vdW-DF3-opt2 run on cubic SO2 [Fm-3m, No. 225] finished: energy relative to the Aea2 structure = 1397 meV/atom